First-principles data

Task: estimate the r²SCAN with HSE06's shift result for amorphous As28Ge23Se32S17 (remark: a learned potential made the glass; this method failed a lab check: Tauc gap, between like materials).
Answer: calculated Tauc gap 1.380 eV

Q: What does r²SCAN with HSE06's shift give for non-crystalline (Si₀.₄Hf₀.₃₁Zr₀.₂₉)O₂ (remark: a learned potential made the glass)?
A: The calculated Tauc gap is 5.652 eV and the refractive index at 633 nm is 1.861.

Task: estimate the r²SCAN with HSE06's shift result for non-crystalline AlBaBON (18.6 at.% Al, 15 at.% Ba, 10.6 at.% B, 49.6 at.% O and 6.1 at.% N) (remark: a learned potential made the glass).
Answer: calculated Tauc gap 4.642 eV and refractive index at 633 nm 1.724

Task: estimate the r²SCAN with HSE06's shift result for non-crystalline (Al₀.₅₄B₀.₄₆)₂O₃ (remark: a learned potential made the glass).
Answer: calculated Tauc gap 6.491 eV and refractive index at 633 nm 1.570

Task: estimate the r²SCAN with HSE06's shift result for amorphous Sn67Ga27Zn6 oxide (remark: a learned potential made the glass).
Answer: calculated Tauc gap 2.361 eV and refractive index at 633 nm 2.053

Q: What does r²SCAN with HSE06's shift give for non-crystalline Ta-Si-O (cation ratio Ta:Si = 87:13) (remark: a learned potential made the glass)?
A: The calculated Tauc gap is 4.732 eV and the refractive index at 633 nm is 2.032.

Task: estimate the r²SCAN with HSE06's shift result for non-crystalline Hf-Mg-O (cation ratio Hf:Mg = 89:11) (remark: a learned potential made the glass).
Answer: calculated Tauc gap 5.430 eV and refractive index at 633 nm 2.080

Task: estimate the r²SCAN with HSE06's shift result for amorphous Ti63Hf27Mg10 oxide (remark: a learned potential made the glass).
Answer: calculated Tauc gap 4.100 eV and refractive index at 633 nm 2.280

Task: estimate the r²SCAN with HSE06's shift result for non-crystalline SiMgON (23.9 at.% Si, 18 at.% Mg, 42.4 at.% O and 15.7 at.% N) (remark: a learned potential made the glass).
Answer: calculated Tauc gap 5.390 eV and refractive index at 633 nm 1.711

Q: What does r²SCAN with HSE06's shift give for non-crystalline Sb₃TeSe (remark: a learned potential made the glass; this method failed a lab check: Tauc gap, between like materials)?
A: The calculated Tauc gap is 0.486 eV.

Task: estimate the r²SCAN with HSE06's shift result for non-crystalline (Hf₀.₆₈Si₀.₃₂)O₂ (remark: a learned potential made the glass).
Answer: calculated Tauc gap 5.667 eV and refractive index at 633 nm 1.910

Task: estimate the r²SCAN with HSE06's shift result for non-crystalline Se-Sb-Te-Ge (11 at.% Sb, 10 at.% Te and 6 at.% Ge, balance Se) (remark: a learned potential made the glass; this method failed a lab check: Tauc gap, between like materials).
Answer: calculated Tauc gap 1.169 eV